First-principles data

At the LDA + Kubo-Greenwood on PBEsol geometries level, Al lattice sites left vacant at random in Al$_{3}$Ta in No. 139 (D022 structure, 6.2 per 100 lattice sites, or 8% of the Al sites, atoms at rest, averaged over directions) (remark: not checked against measurements; unreliable and perhaps mostly an artifact, as the method gives even the perfect crystal a sizable resistivity; the host has few or slow carriers, so it may be off severalfold; spin-orbit coupling, which is left out, would probably raise it) shows a residual resistivity ρ$_{0}$ of 135 uOhm cm and a concentration-normalised residual resistivity of the defects of 22 μΩ cm per % of sites.

At the rev-vdW-DF2 level, the Langmuir–Hinshelwood reaction between Al(N(CH$_{3}$)$_{2}$)3* and ScI$_{3}$* yielding Al(N(CH$_{3}$)$_{2}$)3I* and ScI$_{2}$* on the Al/Sc-terminated Al$_{3}$Sc(111) slab (remark: this method missed its lab check) shows an activation energy relative to the separately adsorbed reactants of 1.20 eV.

At the r²SCAN+rVV10 level, the reaction HF(g) → HF(surface, split or whole) on rearranged form of fluorinated monoclinic ZrO2(-111), with F, after adsorbing 4.5 HF per nm² (1.33 nm² cell) (remark: not checked against measurements; a rebuilt layer, which a real surface needn't reach) shows a mean energy change of the reaction on going from zero to this coverage of -1.07 eV and an average ΔE of reaction over the coverage range from 3.0 per nm² to the present coverage of -1.26 eV.

According to HSE06 (relaxed in HSE06), interstitial F in amorphous In-Ga-Zn oxide (In:Ga:Zn = 1:2:1) (at a site where it rests at charge -1 as a fluoride ion, with F bonded to Ga at 1.90 Å, Ga at 2.10 Å, Fermi level at the conduction band minimum, against ½F2) (remark: a learned potential made the glass; not checked against measurements; one site in one model; includes a lasting rearrangement of the glass) has a formation energy of the defect in the -1 charge state of -3.42 eV.

According to HSE06 on r²SCAN+rVV10 geometries, the 180° polarization domain wall on (11$\bar{2}$0) in wurtzite-structure ZnO (the armchair inversion boundary, at -4% biaxial strain across the polar axis) (remark: not checked against measurements; small changes of the gap are unreliable) has a theoretical bandgap energy (of a single domain, on the supercell's k-mesh) of 2.48 eV, a theoretical bandgap energy (with the walls, on the supercell's k-mesh) of 2.50 eV, a valence-band edge shift with respect to the single domain of 0.04 eV and a conduction-band edge shift relative to a single domain of 0.06 eV.

At the ωB97M-V//PBE0-D3(BJ) level, the gas-phase reaction PtF2 → PtF + F (remark: not checked against measurements; spin-orbit coupling is treated only roughly) shows a ΔH$_{r}$(T = 298 K) of 413.6 kJ/mol.

According to r²SCAN with HSE06 band edges, As on C's site in B4C in Cm (on the 2a site with 6 B neighbours at a mean 1.74 Å) (remark: such peaks were too low in GaN; this method missed its lab check on levels) has an emission peak energy for radiative hole capture in charge state -1 of 2.37 eV.

At the r²SCAN-D4//ωB97X-D3(BJ) level, the gas-phase ion-pair formation e⁻ + Nb(NtBu)(OH) → Nb(OH)⁻ + NtBu⁺ (rearranged) + e⁻ (remark: not checked against measurements; a ground state's spin is unsure) shows a thermochemical threshold at 0 K of 10.56 eV.